Pt3Te4Se2 (R3) by r2SCAN+D3(BJ) -> V/N 23 Å³ per atom
MgAgZn$_{2}$ (P4/mmm) by r²SCAN -> mass per unit volume 6.749 g/cm³, mean NN distance 2.789 Å, lattice constant a 3.944 Å, length of lattice vector c 4.158 Å, Ag-site bond length averaged over the 12 nearest neighbours 2.840 Å
InAl$_{3}$AsSb$_{3}$ (Cm), biaxially strained by +2% in the (001) plane by r2SCAN+D4 -> V/N 29 Å³ per atom
Ba$_{2}$ErPO$_{6}$ (Fm$\bar{3}$m) by BLYP+U -> net magnetization 0.3 μB per atom